{"compound": "a-In–Ga–Zn–O with cation ratio In:Ga:Zn = 1:3:2", "system": "hydroxyl's H at an O vacancy holding two H (charge +2)", "method": "LAK on r²SCAN geometries", "remark": "such values missed their lab check, which had only other elements; a learned potential made the glass; some sites include a lasting rearrangement of the glass", "size of the quadrupole coupling C_Q of ²H (mean over 8 sites) [MHz]": 0.245, "size of the quadrupole coupling C_Q of ²H (lowest of 8 sites) [MHz]": 0.194, "size of the quadrupole coupling C_Q of ²H (highest of 8 sites) [MHz]": 0.285, "scatter (1σ) of the size of the quadrupole coupling C_Q of ²H (over 8 sites) [MHz]": 0.038}
{"compound": "amorphous indium-zinc oxide (1:3 In:Zn)", "system": "H on metal at interstitial H (charge -1)", "method": "r2SCAN", "remark": "such values missed their lab check, which had only other elements; a learned potential made the glass; some sites may ionize in a larger cell; some sites aren't minima in HSE06; some sites include a lasting rearrangement of the glass; most sites probably have a lower form", "size of the quadrupole coupling C_Q of ²H (mean over 28 sites) [MHz]": 0.056, "size of the quadrupole coupling C_Q of ²H (lowest of 28 sites) [MHz]": 0.026, "size of the quadrupole coupling C_Q of ²H (highest of 28 sites) [MHz]": 0.088, "scatter (1σ) of the size of the quadrupole coupling C_Q of ²H (over 28 sites) [MHz]": 0.014, "size of the quadrupole coupling C_Q of ²H (mean over the 3 sites where it's bonded to 1 In and 1 Zn) [MHz]": 0.069, "size of the quadrupole coupling C_Q of ²H (mean over the 4 sites where it's bonded to 1 In and 2 Zn) [MHz]": 0.051}
{"compound": "a-In–Ga–Zn–O with cation ratio In:Ga:Zn = 2:1:2", "system": "hydroxyl's H at interstitial H (charge +1)", "method": "HSE06 on r²SCAN geometries", "remark": "such values missed their lab check, which had only other elements; a learned potential made the glass; some sites aren't minima in HSE06; some sites include a lasting rearrangement of the glass", "size of the quadrupole coupling C_Q of ²H (mean over 28 sites) [MHz]": 0.228, "size of the quadrupole coupling C_Q of ²H (lowest of 28 sites) [MHz]": 0.131, "size of the quadrupole coupling C_Q of ²H (highest of 28 sites) [MHz]": 0.300, "scatter (1σ) of the size of the quadrupole coupling C_Q of ²H (over 28 sites) [MHz]": 0.046, "size of the quadrupole coupling C_Q of ²H (mean over the 4 sites where its O is bonded to 2 In) [MHz]": 0.240, "size of the quadrupole coupling C_Q of ²H (mean over the 3 sites where its O is bonded to 2 In and 1 Ga) [MHz]": 0.169}
{"compound": "amorphous In-Ga-Zn oxide (In:Ga:Zn = 1:2:1)", "system": "H on metal at an O vacancy holding one H (charge +1)", "method": "r2SCAN", "remark": "such values missed their lab check, which had only other elements; a learned potential made the glass; some sites include a lasting rearrangement of the glass", "size of the quadrupole coupling C_Q of ²H (mean over 24 sites) [MHz]": 0.068, "size of the quadrupole coupling C_Q of ²H (lowest of 24 sites) [MHz]": 0.041, "size of the quadrupole coupling C_Q of ²H (highest of 24 sites) [MHz]": 0.089, "scatter (1σ) of the size of the quadrupole coupling C_Q of ²H (over 24 sites) [MHz]": 0.013, "size of the quadrupole coupling C_Q of ²H (mean over the 8 sites where it's bonded to 1 Ga) [MHz]": 0.074, "size of the quadrupole coupling C_Q of ²H (mean over the 3 sites where it's bonded to 1 Ga and 1 Zn) [MHz]": 0.074}
{"compound": "amorphous indium-gallium oxide (1:5 In:Ga)", "system": "hydroxyl's H at interstitial H (charge +1)", "method": "r2SCAN", "remark": "such values missed their lab check, which had only other elements; a learned potential made the glass; some sites include a lasting rearrangement of the glass", "size of the quadrupole coupling C_Q of ²H (mean over 32 sites) [MHz]": 0.225, "size of the quadrupole coupling C_Q of ²H (lowest of 32 sites) [MHz]": 0.117, "size of the quadrupole coupling C_Q of ²H (highest of 32 sites) [MHz]": 0.291, "scatter (1σ) of the size of the quadrupole coupling C_Q of ²H (over 32 sites) [MHz]": 0.048, "size of the quadrupole coupling C_Q of ²H (mean over the 14 sites where its O is bonded to 2 Ga) [MHz]": 0.229, "size of the quadrupole coupling C_Q of ²H (mean over the 5 sites where its O is bonded to 2 In and 1 Ga) [MHz]": 0.254}
{"compound": "amorphous In-Ga-Zn oxide (In:Ga:Zn = 1:3:6)", "system": "H on metal at an O vacancy holding two H (charge +2)", "method": "r2SCAN", "remark": "such values missed their lab check, which had only other elements; a learned potential made the glass; some sites aren't minima in HSE06; some sites include a lasting rearrangement of the glass", "size of the quadrupole coupling C_Q of ²H (mean over 8 sites) [MHz]": 0.062, "size of the quadrupole coupling C_Q of ²H (lowest of 8 sites) [MHz]": 0.033, "size of the quadrupole coupling C_Q of ²H (highest of 8 sites) [MHz]": 0.079, "scatter (1σ) of the size of the quadrupole coupling C_Q of ²H (over 8 sites) [MHz]": 0.017}
{"compound": "amorphous indium-zinc oxide (1:1 In:Zn)", "system": "hydroxyl's H at interstitial H (charge +1)", "method": "LAK on r²SCAN geometries", "remark": "such values missed their lab check, which had only other elements; a learned potential made the glass; some sites aren't minima in HSE06; some sites include a lasting rearrangement of the glass", "size of the quadrupole coupling C_Q of ²H (mean over the 6 sites where its O is bonded to 1 In and 2 Zn) [MHz]": 0.233, "size of the quadrupole coupling C_Q of ²H (mean over the 4 sites where its O is bonded to 3 Zn) [MHz]": 0.198}
{"compound": "a-InGaZnO4 at a low density of 5.53 g/cm³", "system": "hydroxyl's H at interstitial H (charge +1)", "method": "r2SCAN", "remark": "such values missed their lab check, which had only other elements; a learned potential made the glass; some sites aren't minima in HSE06; some sites include a lasting rearrangement of the glass", "size of the quadrupole coupling C_Q of ²H (mean over 37 sites) [MHz]": 0.253, "size of the quadrupole coupling C_Q of ²H (lowest of 37 sites) [MHz]": 0.126, "size of the quadrupole coupling C_Q of ²H (highest of 37 sites) [MHz]": 0.309, "scatter (1σ) of the size of the quadrupole coupling C_Q of ²H (over 37 sites) [MHz]": 0.046, "size of the quadrupole coupling C_Q of ²H (mean over the 7 sites where its O is bonded to 1 Ga and 2 Zn) [MHz]": 0.259, "size of the quadrupole coupling C_Q of ²H (mean over the 6 sites where its O is bonded to 2 In) [MHz]": 0.270}